Calculated properties

We ran MACE-MPA-0 (machine-learned potential) on the (110) surface of Zr4MnRh3 [P4/mmm] (11.4 Å film) and found that its surface energy is 1.55 J/m2.

We ran GGA-PBEsol on a (100)-oriented surface of Y$_6$SiTe$_3$S$_2$ [#12] (10.0 Å thick) and found that its surface energy is 1.30 J/m2.

We ran BEEF-vdW on a (100)-oriented surface of Cd$_4$ZnS$_5$ [#44] (8.1 Å thick) (remark: doubtful: it includes the strain energy of another functional's geometry) and found that its surface energy is 0.41 J/m2.

We ran GGA-PBEsol on the (110) surface of PdAg2GaF6 [P-1] (9.7 Å film) (remark: doubtful: the cells may differ in a second way, such as a distortion that only some of them made, so their differences needn't come from the stated change) and found that its surface energy is 0.44 J/m2.

We ran OFR2 on the (001) surface of Sc2GeTe4 [P-1] (19.2 Å film) (remark: doubtful: it includes the strain energy of another functional's geometry) and found that its surface energy is 0.89 J/m2.

We ran r²SCAN on the (100) surface of AgInGeO4 [I-4] (8.1 Å film) and found that its surface energy is 0.86 J/m2.

We ran BLYP on a (100)-oriented surface of ZrRhCuSi$_2$ [#119] (7.5 Å thick) (remark: doubtful: it includes the strain energy of another functional's geometry) and found that its surface energy is 1.43 J/m2.

When a (100)-oriented surface of ScTi$_2$PtN [#140] (8.5 Å thick) is calculated with GAM (remark: doubtful: it includes the strain energy of another functional's geometry), the surface energy is 2.04 J/m2.

When a (10-10)-oriented surface of ScCoGe [#189] (16.5 Å thick) is calculated with HSE12s (remark: doubtful: it includes the strain energy of another functional's geometry), the surface energy is 2.18 J/m2.

We ran HSE06 on the (100) surface of FeIr2 [C2/m] (9.3 Å film) (remark: not the ground state; doubtful: it includes the strain energy of another functional's geometry) and found that its surface energy is 2.72 J/m2.

When the (10-10) surface of BaAu5 [P6/mmm] (4.0 Å film) is calculated with SevenNet-l3i5 (machine-learned potential), the surface energy is 0.65 J/m2.

When the (110) surface of ZrW2MoN2 [P4mm] (4.3 Å film) is calculated with r²SCAN, the surface energy is 1.85 J/m2.